Within r2SCAN+rVV10 + transition-state theory with a kT/h prefactor, a Si dangling bond (backed by three Si, a centre of the Pb family) near the interface of Si(110)/SiO2 interface (0.9 Å into the Si from interface 1, total charge 0, reaction: Si• + HF → Si-F + H) (remark: one path at one site in one model; the released atom ends up bonded, not free; not checked against measurements) is found to have a log10 kf (kf in s⁻¹, ZPE-corrected) at 125 °C of 2.9, a log10 kf (kf in s⁻¹, ZPE-corrected) at 400 °C of 7.2, a log10(k_rev/s⁻¹) with zero-point energy correction at 125 °C of -1.1 and a log10(k_rev/s⁻¹) with zero-point energy correction at 400 °C of 4.8.